LaTaO4 (C2/c), (010) surface, 11.4 Å film
functional: r2SCAN meta-GGA
electron affinity: 2.63 eV

Cr (Im-3m), (110) face, 10.0-Å-thick slab
functional: optB88-vdW
remark: doubtful: it includes the strain energy of another functional's geometry
surface energy γ: 3.42 J m⁻²
measured: Cr (bcc, Im-3m): mean surface energy = 2.2 J/m²

zinc cadmium telluride Zn$_3$CdTe$_4$ (P-43m)
functional: LDA (VWN)
remark: doubtful: it includes the strain energy of another functional's geometry
mixing energy relative to CdTe and ZnTe in the F-43m structure: 9.802 meV atom⁻¹

platinum palladium selenide PtPdSe$_4$ (P2$_1$/c)
functional: rev-vdW-DF2
remark: doubtful
lattice parameter c: 7.786 Å

GeSb2S4 (R3m), neutral Sb interstitial, 28-atom cell, from the pure elements
functional: PET-OMAD-S (machine-learned potential)
remark: doubtful: it includes the strain energy of another functional's geometry
formation enthalpy: 1.37 eV

Pt2Si (P-62m)
functional: DFT (PBEsol)
cell length a: 6.482 Å
lattice parameter c: 3.541 Å
mass per unit volume: 16.17 g/cm³
mean distance to the closest neighbouring atom: 2.417 Å
shortest nearest-neighbor distance: 2.368 Å
measured: a = 6.54, c = 3.606 Å (β, Fe2P type), density = 16.271 g/cm³ (β, Fe2P type, X-ray density)

vanadium niobium sulfide VNbS$_4$ (P-6m2), neutral $\mathrm{Vac_{S}}$ (next to 3 V), supercell size: 24 atoms, reference: pure elements
functional: DFT-LDA
remark: doubtful: it includes the strain energy of another functional's geometry
formation enthalpy: 2.30 eV

ZnCdSeTe (P3m1), (11-20) face, 8.5-Å-thick slab
functional: PBE+D3(BJ)
valence band maximum below the vacuum level: 5.44 eV